Computed values

## disordered RuO₂ on Ru(0001) with an OH density of 3.8 nm⁻² (ruthenium native-oxide model), reaction O-H* + Ru(EtCp)2 → O-Ru(EtCp)* + EtCpH (Ru(EtCp)2 = bis(ethylcyclopentadienyl)ruthenium), surface cell area 1.57 nm², p = 10 Pa
transition-state theory on rev-vdW-DF2//r²SCAN+rVV10 results
remark: this method missed its lab check on sticking probabilities; a by-product's leaving isn't counted; a lower path may exist; an upper limit; its electronic state is in doubt; one patch of a glass that a learned potential made; the product can fall back, so it assumes a further step that takes 1 s; with estimated vibrations
log10(r_net / s⁻¹) per site at 150 °C, competing reactions neglected: -9.6
log10(r_net / s⁻¹) per site at 250 °C, competing reactions neglected: -7.6
log10(r_net / s⁻¹) per site at 350 °C, competing reactions neglected: -6.2
log10(r_net / s⁻¹) per site at 450 °C, competing reactions neglected: -5.2

## pristine (100) surface of TiN, reaction [C4H9S]* + TiI4 → I* + [C4H9S]TiI3 at a full inhibitor layer of butanethiol (bound by BuSH → C4H9S* + ½ H2; 5.6 per nm²), surface cell area 1.78 nm², p = 10 Pa
transition-state theory on optB88-vdW//r²SCAN+rVV10 results
remark: not checked against measurements; from a constrained structure, not a true saddle; its electronic state is in doubt; the final products' energy is unknown; the reference layer relaxed to a lower form; the top may be a constrained point on the way into the layer; with estimated vibrations
log10(r_net / s⁻¹) per site at 250 °C, competing reactions neglected: -35.3
log10(r_net / s⁻¹) per site at 400 °C, competing reactions neglected: -27.8
log10(r_net / s⁻¹) per site at 550 °C, competing reactions neglected: -22.9

## OH-terminated amorphous SiO₂ (4.1 OH nm⁻²), reaction AlHMe2 → AlC2H6* + H* (AlHMe2 = hydridodimethylaluminium), surface cell area 1.45 nm², p = 10 Pa
transition-state theory on r²SCAN+rVV10 results
remark: this method missed its lab check on sticking probabilities; one patch of a glass that a learned potential made; the slab has a lower form; with estimated vibrations
log10(r_net / s⁻¹) per site at 150 °C, competing reactions neglected: -1.2
log10(r_net / s⁻¹) per site at 250 °C, competing reactions neglected: 0.1
log10(r_net / s⁻¹) per site at 350 °C, competing reactions neglected: -0.1
log10(r_net / s⁻¹) per site at 450 °C, competing reactions neglected: -0.4

## amorphous HfO₂ surface with 6.7 F atoms per nm², reaction Ru(tmm)(CO)3 → Ru(tmm)(CO)2* + CO (Ru(tmm)(CO)3 = tricarbonyl(trimethylenemethane)ruthenium) at a full inhibitor layer of butanethiol (bound by BuSH + F* → C4H9S* + HF; 4.2 per nm²), surface cell area 1.19 nm², p = 10 Pa
transition-state theory on rev-vdW-DF2//r²SCAN+rVV10 results
remark: not checked against measurements; a higher saddle may lie on the way; a surface atom is drawn up, over an unknown barrier; an unconfirmed saddle; one patch of a glass that a learned potential made; the slab has a lower form; with estimated vibrations
log10(r_net / s⁻¹) per site at 150 °C, competing reactions neglected: -31.2
log10(r_net / s⁻¹) per site at 250 °C, competing reactions neglected: -25.4
log10(r_net / s⁻¹) per site at 350 °C, competing reactions neglected: -21.5

## bare Mo(110), reaction MoF6 → MoF4* + F* + F* at a full inhibitor layer of acetic acid (bound by AcOH → C2H3O* + O* + ½ H2; 3.9 per nm²), 1.54 nm² cell, gas at 10 Pa
transition-state theory on optB88-vdW//r²SCAN+rVV10 results
remark: not checked against measurements; the adsorbed precursor is ionized, so this holds only at about one per cell; the product can fall back, so it assumes a further step that takes 1 s; with estimated vibrations
log10(r_net / s⁻¹) per site at 250 °C, competing reactions neglected: 3.5
log10(r_net / s⁻¹) per site at 400 °C, competing reactions neglected: 0.0
log10(r_net / s⁻¹) per site at 550 °C, competing reactions neglected: -2.2

## clean amorphous Al₂O₃, reaction [C6H6N]* + HfCl4 → Cl* + [C6H6N]HfCl3 at a full inhibitor layer of aniline (bound by aniline → C6H6N* + H*; 2.7 per nm²), surface cell area 1.11 nm², p = 10 Pa
transition-state theory on r²SCAN+rVV10 results
remark: not checked against measurements; from a constrained structure, not a true saddle; one patch of a glass that a learned potential made; the products lie above the transition state; with estimated vibrations
log10(r_net / s⁻¹) per site at 150 °C, competing reactions neglected: 1.8
log10(r_net / s⁻¹) per site at 250 °C, competing reactions neglected: 2.5
log10(r_net / s⁻¹) per site at 350 °C, competing reactions neglected: 2.3

## bare copper(111), reaction [C4H9S]* + Ru(PhEt)(Et-chd) → [C4H9S]Ru(PhEt)* + Et-chd (Ru(PhEt)(Et-chd) = (1-ethyl-1,4-cyclohexadiene)(ethylbenzene)ruthenium) at a full inhibitor layer of butanethiol (bound by BuSH → C4H9S* + ½ H2; 6.1 per nm²), surface cell area 1.48 nm², p = 10 Pa
transition-state theory on r²SCAN+rVV10 results
remark: not checked against measurements; from a constrained structure, not a true saddle; its electronic state is in doubt; the final products' energy is unknown; with estimated vibrations
log10(r_net / s⁻¹) per site at 150 °C, competing reactions neglected: -84.5
log10(r_net / s⁻¹) per site at 250 °C, competing reactions neglected: -68.3
log10(r_net / s⁻¹) per site at 350 °C, competing reactions neglected: -57.2

## Ge(100)-(2×1), with one H on each dimer atom, reaction Ge-H* + SiHCl3 → Ge-SiHCl2* + HCl, 1.28 nm² cell, gas at 10 Pa
transition-state theory on HSE06-D3(BJ)//r²SCAN+rVV10 results
remark: r2SCAN+rVV10 missed its lab check on sticking probabilities; with estimated vibrations
log10(r_net / s⁻¹) per site at 150 °C, competing reactions neglected: -14.8
log10(r_net / s⁻¹) per site at 250 °C, competing reactions neglected: -11.9
log10(r_net / s⁻¹) per site at 350 °C, competing reactions neglected: -9.9
log10(r_net / s⁻¹) per site at 450 °C, competing reactions neglected: -8.4

## bare tungsten(110), reaction [C6H5N]H* + HfCp(OMe)3 → [C6H5N]Hf(C5H5)(OMe)2* + MeOH (HfCp(OMe)3 = (cyclopentadienyl)trimethoxohafnium) at a full inhibitor layer of aniline (bound by aniline → C6H6N* + ½ H2; 2.7 per nm²), surface cell area 1.48 nm², p = 10 Pa
transition-state theory on r²SCAN+rVV10 results
remark: not checked against measurements; with estimated vibrations
log10(r_net / s⁻¹) per site at 150 °C, competing reactions neglected: -5.6
log10(r_net / s⁻¹) per site at 250 °C, competing reactions neglected: -5.9
log10(r_net / s⁻¹) per site at 350 °C, competing reactions neglected: -6.2

## OH-terminated amorphous Ta₂O₅ (4.7 OH nm⁻²), reaction O-H* + Ru(cymene)(chd) → O-Ru(cymene)(chd·H)* (Ru(cymene)(chd) = (1,3-cyclohexadiene)(p-cymene)ruthenium), surface cell area 1.27 nm², p = 10 Pa
transition-state theory on ωB97M-V//r²SCAN+rVV10 results
remark: r2SCAN+rVV10 missed its lab check on sticking probabilities; a lower path may exist; one patch of a glass that a learned potential made; other bonds change too; the product can fall back, so it assumes a further step that takes 1 s; the slab has a lower form
log10(r_net / s⁻¹) per site at 150 °C, competing reactions neglected: -7.4
log10(r_net / s⁻¹) per site at 250 °C, competing reactions neglected: -6.9
log10(r_net / s⁻¹) per site at 350 °C, competing reactions neglected: -8.4
log10(r_net / s⁻¹) per site at 450 °C, competing reactions neglected: -9.6

## Mo native oxide, modeled as a-MoO₃ with 4.1 OH/nm², reaction Mo(MeCp)(CO)2(NO) → Mo(MeCp)(CO)(NO)* + CO (Mo(MeCp)(CO)2(NO) = dicarbonyl(methylcyclopentadienyl)(nitrosyl)molybdenum), surface cell area 1.46 nm², p = 10 Pa
transition-state theory on optB88-vdW//r²SCAN+rVV10 results
remark: r2SCAN+rVV10 missed its lab check on sticking probabilities; an upper limit; from a constrained structure, not a true saddle; one patch of a glass that a learned potential made; other bonds change too; with estimated vibrations
log10(r_net / s⁻¹) per site at 150 °C, competing reactions neglected: 2.1
log10(r_net / s⁻¹) per site at 250 °C, competing reactions neglected: 2.2
log10(r_net / s⁻¹) per site at 350 °C, competing reactions neglected: 2.0
log10(r_net / s⁻¹) per site at 450 °C, competing reactions neglected: 1.8

## bare Co(0001), reaction Ru(tmm)(CO)3 → C7H5O3Ru* + H* (by C-H scission; Ru(tmm)(CO)3 = tricarbonyl(trimethylenemethane)ruthenium) at a full inhibitor layer of butylphosphonic acid (bound by BuPO3H2 → PC4H10O3* + ½ H2; 5.4 per nm²), less one molecule per cell,, 1.47 nm² cell, gas at 10 Pa
transition-state theory on optB88-vdW//r²SCAN+rVV10 results
remark: not checked against measurements; an unconfirmed saddle; assumes that the H is carried off; the inhibitors move aside, over an unknown barrier; the top may be a constrained point on the way into the layer; with estimated vibrations
log10(r_net / s⁻¹) per site at 150 °C, competing reactions neglected: -20.6
log10(r_net / s⁻¹) per site at 250 °C, competing reactions neglected: -17.0
log10(r_net / s⁻¹) per site at 350 °C, competing reactions neglected: -14.6

## Si(100)-(2×1), with one OH and one H on each dimer, and every OH on the same side of the row, reaction O-H* + HfCp(NMe2)3 → O-Hf(C5H5)(NMe2)2* + HNMe2 (HfCp(NMe2)3 = (cyclopentadienyl)tris(dimethylamido)hafnium), 1.18 nm² cell, gas at 10 Pa
transition-state theory on ωB97M-V//r²SCAN+rVV10 results
remark: r2SCAN+rVV10 missed its lab check on sticking probabilities
log10(r_net / s⁻¹) per site at 150 °C, competing reactions neglected: 4.1
log10(r_net / s⁻¹) per site at 250 °C, competing reactions neglected: 4.1
log10(r_net / s⁻¹) per site at 350 °C, competing reactions neglected: 3.8
log10(r_net / s⁻¹) per site at 450 °C, competing reactions neglected: 3.2

## native oxide of tungsten, modeled as amorphous WO₃ with 4.1 OH per nm², reaction C2H5O* + H2 → EtOH + H* at a full inhibitor layer of ethanol (bound by EtOH + OH* → C2H5O* + H2O; 3.4 per nm²), surface cell area 1.46 nm², p = 10 Pa
transition-state theory on rev-vdW-DF2//r²SCAN+rVV10 results
remark: r2SCAN+rVV10 missed its lab check on layers' densities and losses; one patch of a glass that a learned potential made; the loss may only thin the layer
log10(r_net / s⁻¹) per site at 150 °C, competing reactions neglected: -20.3
log10(r_net / s⁻¹) per site at 250 °C, competing reactions neglected: -15.9
log10(r_net / s⁻¹) per site at 350 °C, competing reactions neglected: -13.0
log10(r_net / s⁻¹) per site at 450 °C, competing reactions neglected: -10.8

## bare ruthenium(0001), reaction [C9H22NO3Si]* + Ru(tmm)(CO)3 → [C9H22NO3Si]Ru(tmm)(CO)2* + CO (Ru(tmm)(CO)3 = tricarbonyl(trimethylenemethane)ruthenium) at a full inhibitor layer of (3-aminopropyl)triethoxysilane (bound by APTES → SiC9H22NO3* + ½ H2; 1.3 per nm²), surface cell area 1.57 nm², p = 10 Pa
transition-state theory on r²SCAN+rVV10 results
remark: not checked against measurements; from a constrained structure, not a true saddle; the final products' energy is unknown; with estimated vibrations
log10(r_net / s⁻¹) per site at 150 °C, competing reactions neglected: -23.0
log10(r_net / s⁻¹) per site at 250 °C, competing reactions neglected: -18.9
log10(r_net / s⁻¹) per site at 350 °C, competing reactions neglected: -16.0